{"compound": "gaseous TeCl(OiPr)", "system": "name: chloro(isopropoxo)tellurium", "method": "binary-encounter-Bethe (BEB) theory on Hartree-Fock orbitals with an ωB97M-V threshold", "remark": "not checked against measurements", "peak total electron-impact ionization cross section [Å²]": 16.8, "electron energy at the peak of the ionization cross section [eV]": 72}
{"compound": "gaseous BH(OH)", "system": "name: hydrido(hydroxo)boron", "method": "binary-encounter-Bethe (BEB) theory on Hartree-Fock orbitals with an ωB97M-V threshold", "remark": "not checked against measurements", "peak total electron-impact ionization cross section [Å²]": 4.08, "electron energy at the peak of the ionization cross section [eV]": 78}
{"compound": "gaseous IrF6", "system": "name: iridium hexafluoride", "method": "binary-encounter-Bethe (BEB) theory on Hartree-Fock orbitals with an ωB97M-V threshold", "remark": "not checked against measurements; its ionization threshold is unsure; Hartree-Fock's electronic state may differ from DFT's", "peak total electron-impact ionization cross section [Å²]": 9.40, "electron energy at the peak of the ionization cross section [eV]": 126}
{"compound": "gaseous nHexNH2", "system": "name: hexylamine", "method": "binary-encounter-Bethe (BEB) theory on Hartree-Fock orbitals with an ωB97M-V threshold", "peak total electron-impact ionization cross section [Å²]": 18.4}